Calculated properties

[HSE12s] Y5NiPb3 [P6_3/mcm], neutral Y_Pb defect, 36-atom host supercell: density of states within about 0.4 eV of the Fermi level = 0.611 states/eV per atom
[DFT (PBEsol)] Ta8Pt [I4/mmm]: density of states within about 0.4 eV of the Fermi level = 0.824 states/eV per atom
[r2SCAN+D3(BJ)] In6AlSb7 [I-4m2], neutral V_In defect (site 2 of 3), supercell size: 28 atoms, reference: pure elements (remark: doubtful: it includes the strain energy of another functional's geometry): formation energy = 3.08 eV
[HSE06+D3] NbSeSI2 [P-1], ultrathin sheet, layer count 1: computed band gap = 2.38 eV